Computed values

At the r2SCAN meta-GGA level, ordered Si<sub>0.5</sub>Sn<sub>0.5</sub> in Pmma (under biaxial strain of +1.5% in the (001) plane, other dimensions fixed) (remark: doubtful) shows a DOS within ~0.2 eV of E<sub>F</sub> of 0.035 states/eV per atom.